DFT results

crystal	method	nearest-neighbour distance to Nb at the foot of the step [Å]	AIM atomic charge at the step's foot [e]	size of the Hirshfeld local spin moment at the step foot [μ_B]
Au/Nb(110), single adatom at a close-packed step	PBEsol	2.64	-0.89	0.00